DFT results

Ta6CrRu [I4/mmm]
functional: r2SCAN+rVV10
computed band gap: 0.0 eV